First-principles data

crystal; space group; system; functional; remark; result; experiment
zinc blende Si₀.₅Ge₀.₅; -; -; DFT (PBE); -; formation energy 0.03 eV/atom; -
GeSe2; P-3m1; -; rev-vdW-DF2; -; "theoretical density 5.562 g/cm3; average nearest-neighbor distance 2.590 angstrom; unit-cell edge length a 3.622 angstrom; c 6.057 angstrom; Ge-site bond length averaged over the 6 nearest neighbours 2.590 angstrom"; GeSe2 (orthorhombic): density = 4.345 g/cm³
AlCu; #227; -; DFT (PBEsol); -; calculated band gap E_g 0.00 eV; AlCu (C2/m): band gap = 0 eV (metallic, no gap)
CuO; -; sheet, in the SnO lattice; DFT (PBEsol); -; "average nearest-neighbor distance 1.912 angstrom; Cu-site bond length averaged over the 4 nearest neighbours 1.912 angstrom"; -
AuS₂Sb; #156; -; DFT (PBEsol); -; formation energy 0.08 eV/atom; -
NbMo3S7Se; Pm; +3% biaxial strain in the (001) plane, other dimensions held; GFN1-xTB (tight binding); doubtful: it relaxed to a cell whose proportions differ from the given one's by over 8%; "N(E) within ~0.4 eV of E_F 0.456 states/eV per atom; ΔE vs. the undeformed cell 16.50 meV/atom; ⟨σ_∥⟩ (tension positive) 4.588 GPa"; -
ordered In₀.₇₅Ga₀.₂₅N; #10; -; DFT (PBEsol); -; min. NN distance for Ga 2.171 angstrom; -
WNbS2Te2; P-6m2; -; DFT (LDA); -; N(E) within ~0.2 eV of E_F 0.655 states/eV per atom; -
LiNb₂O₆Rb; #155; -; DFT (PBE); -; "theoretical density 4.891 g/cm3; average nearest-neighbor distance 2.126 angstrom; unit-cell edge length a 5.618 angstrom; c 13.95 angstrom; Rb-site bond length averaged over the 12 nearest neighbours 2.831 angstrom"; -
NbRu₆Ta₅; #12; under 2 GPa pressure; PET-OMAD-S (machine-learned potential); -; cell volume per atom 15.4 Å³/atom; -
CsHgI₆PdRb; #129; -; hybrid DFT (HSE06); doubtful: it includes the strain energy of another functional's geometry; total energy with respect to the I4̄m2-ordered phase 0.769 meV/atom; -
BiInO₃; #62; +3% (001) biaxial strain; WC; -; calculated band gap E_g 2.14 eV; -
AlB5N3P3; P3m1; -; DFT (r2SCAN); -; N(E) within ~0.4 eV of E_F 0.100 states/eV per atom; -
ordered In₀.₇₅Al₀.₂₅N; #6; +0.75% (100) biaxial strain; r²SCAN+D4; -; hole eff. mass (directional harmonic avg.) 0.275 m_0; -
NaO₄SnV; #26; -; PBE+U; -; formation energy -2.22 eV/atom; -
Sb₄Si₃; #227; -; DFT (PBE); -; formation energy 0.37 eV/atom; -
C₂N₃Nb₃Zr₂; #160; under 6 GPa pressure; TPSS; -; N(E) within ~0.2 eV of E_F 0.332 states/eV per atom; -
O₆ReW; #123; under 6 GPa pressure; DFT (PBE); -; N(E) within ~0.2 eV of E_F 0.167 states/eV per atom; -
NbMo2WSe8; Pmm2; -; GFN1-xTB (tight binding); -; N(E) within ~0.4 eV of E_F 0.389 states/eV per atom; -
WMo2VTe8; Pm; +1% biaxial strain in the (001) plane; DFT (PBE); -; N(E) within ~0.4 eV of E_F 0.367 states/eV per atom; -
In3Ag5O4; C2/m; at 5 GPa; DFT (PBE); -; "unit-cell edge length a 8.689 angstrom; cell length b 6.630 angstrom; c 6.930 angstrom; theoretical density 7.888 g/cm3; average nearest-neighbor distance 2.197 angstrom"; -
AlBGaN₃; #8; under 4 GPa pressure; r²SCAN+D3(BJ); -; cell volume per atom 9.1 Å³/atom; -
KLaSn2O6; P4/mmm; +1.5% biaxial strain in the (110) plane; PET-OMat-S+D3(BJ) (machine-learned potential); -; "ΔE vs. the undeformed cell 5.386 meV/atom; ⟨σ_∥⟩ (tension positive) 4.125 GPa"; -
hexagonal diamond Sn; P63/mmc; -; AM05; -; elastic stiffness constant C44 19.39 GPa; -
BiLi₂O₆Sb; #146; -1.6% (0001) biaxial strain; DFT (PBEsol); -; "unit-cell edge length a 5.266 angstrom; c 14.49 angstrom; theoretical density 6.305 g/cm3; average nearest-neighbor distance 2.021 angstrom; shortest bond length from O to its first coordination sphere 1.978 angstrom; maximum distance from O to its first-shell neighbors 2.332 angstrom"; -
F₇HfNiTl; #63; -; PBE+U; -; maximum local spin moment 1.860 Bohr magnetons; -
CdMgO₆Sn₂; #146; -2.4% (112̄0) biaxial strain; hybrid DFT (HSE06); -; calculated band gap E_g 3.26 eV; -
IrPd2Au3; C2/m; -1.6% biaxial strain in the (100) plane; DFT (PBEsol); -; "N(E) within ~0.2 eV of E_F 0.889 states/eV per atom; ΔE vs. the undeformed cell 6.943 meV/atom; ⟨σ_∥⟩ (tension positive) -4.276 GPa"; -
CHf₂N; #8; -; SevenNet-l3i5 (machine-learned potential); -; total energy with respect to the C2/m-ordered phase -7.701 meV/atom; -
H₃MgTl; #221; +2% (110) biaxial strain; TASK; -; calculated band gap E_g 2.10 eV; -
Cd3SeTe2; Imm2; +0.75% biaxial strain in the (001) plane; DFT (PBEsol); -; cell volume per atom 32.2 Å³/atom; -
S; P3121; -; PET-MAD-S 1.6 (machine-learned potential); doubtful: it relaxed to a cell whose proportions differ from the given one's by over 8%; "G_H 4.88 GPa; VRH Young's modulus 12.67 GPa; elastic stiffness constant C11 7.21 GPa; elastic stiffness constant C12 3.44 GPa; elastic stiffness constant C13 5.73 GPa; elastic stiffness constant C33 95.03 GPa"; "S (Fddd): Young's modulus = 19.5 GPa; S (amorphous, glassy): shear modulus = 2.1 GPa (273 K)"